C₂Cl₁₆Si₆ (P1̄, triclinic)
functional: r2SCAN+D3(BJ)
remark: doubtful
average electron effective mass: 1.39 m_e

rock-salt gallium telluride, +1.5% uniaxial strain along [001], other dimensions held
functional: HSE06
computed VBM–CBM gap: 0.0 eV
measured: unstrained GaTe (layered, C2/m): band gap = 1.8 eV (0 K)

Cs₄Li₂PBi (Amm2, orthorhombic)
functional: HSE06
formation energy from the elements: -0.4 eV atom⁻¹

pentafluorophenylsilver (Cmcm, orthorhombic), +3.38% shear strain between [001] and [100]
functional: GW (G₀W₀@r2SCAN)
computed minimum direct energy gap: 5.486 eV